Q: What does optB88-vdW give for orthorhombic HfTiGe (Ima2, orthorhombic)?
A: The calculated VBM–CBM gap is 0.00 eV.